First-principles data

We ran DFT (PBEsol) on the (11-20) surface of MoNi2Si3 (space group R3m) (5.6 Å film) and found that its WF is 4.59 eV.